Computed values

MS2 predicts that Bi substituting for Sr in KSrCO3F [Amm2] (under +2% of biaxial strain in the (11-20) plane, 1 in 4) has a total magnetization of the cell of 1 μ_B and a highest spin moment of any atom of 0.544 μ_B. PBEsol predicts that V substituting for Zn in Cd2ZnSTe2 [P3m1] (1 in 4) (remark: doubtful: the moment doesn't fit the electron count, so bands are partly filled on this k-mesh) has a total magnetization of the cell of 2.889 μ_B and a highest spin moment of any atom of 2.272 μ_B. r²SCAN gives a vanadium-for-platinum substitution in vacancy-ordered double perovskite cesium hexabromoplatinate [Fm-3m] (on 1 of 4 sublattice sites) a total magnetization of the cell of 0.997 μ_B and a highest spin moment of any atom of 1.214 μ_B. PBEsol predicts that a neutral Sr vacancy in Sr2ZnMoO6 [I4/m] (30-atom cell) (remark: doubtful: the moment doesn't fit the electron count, so bands are partly filled on this k-mesh) has a total magnetization of the cell of 1.738 μ_B and a highest spin moment of any atom of 0.256 μ_B. r2SCAN+D3(BJ) gives a phosphorus-for-selenium substitution (P(Se)) in ZrTiS3Se [P3m1] (on 1 of 4 sublattice sites) (remark: doubtful) a total magnetization of the cell of 0.312 μ_B and a highest spin moment of any atom of 0.079 μ_B. r2SCAN+rVV10 gives Ga substituting for Ge in Mg2TiGeO6 [R3] (1 in 4) a total magnetization of the cell of 1 μ_B and a highest spin moment of any atom of 0.111 μ_B. r2SCAN+rVV10 gives Ag substituting for Cd in CdSiN2 [R3m] (1 in 7) a total magnetization of the cell of 1.074 μ_B and a highest spin moment of any atom of 0.181 μ_B. PBE gives a neutral vacancy on the calcium sublattice (V(Ca)) in CaSrF4 [R-3m] (24 atoms/cell) a total magnetization of the cell of 2 μ_B and a highest spin moment of any atom of 0.154 μ_B.